Computed values

| compound | space group | functional | remark | result |
|---|---|---|---|---|
| La2Ni3MnGe4 | P-4m2 | PET-OMat-S (machine-learned potential) | without LO-TO splitting | highest Γ-point phonon frequency 239 cm⁻¹ |
| tetragonal ordered FeIr2Ga0.5Al0.5 | P4/mmm | DFT (LDA) | - | E_form -0.3 eV per atom |
| Mn5Ru | Amm2 | SevenNet-0 (machine-learned potential) | - | modulus of rigidity (Hill average) 57.63 GPa; E_Hill 161.9 GPa; ν_H 0.404; v_L (polycrystal) 6.232 km s⁻¹; S-wave velocity of the polycrystalline material 2.499 km s⁻¹; Debye temperature from elastic wave velocities 375.9 K |
| orthorhombic ordered Mg0.5Zn0.25Hg0.25Te | Aem2 | DFT (PBEsol) | - | calculated bandgap 1.2 eV |